Q: What does DFT (r2SCAN) give for an O atom (bonded to 3 In; to 4 In without the defect; 3.04 Å from the defect) at interstitial H (charge -1; as H on metal; nearest metals In at 1.9 Å, In at 2.1 Å, In at 2.9 Å, In at 3.3 Å and In at 3.4 Å) in In2O3 with an amorphous structure (remark: such values missed their lab check; a learned potential made the glass; usually not the lowest form at this charge)?
A: The quadrupole coupling C_Q of ¹⁷O is -3.46 MHz and the field-gradient asymmetry η is 0.42.

Q: What does hybrid DFT (HSE06) give for Sr on Zn's site in zinc-blende ZnS [F-43m] (with the pure elements as reservoirs) (remark: not checked against measurements)?
A: The formation energy with Fermi level in mid gap is -0.56 eV, the most stable charge with Fermi level in mid gap is 0.00 e and the formation energy with Fermi level at valence band top (charge 0) is -0.56 eV.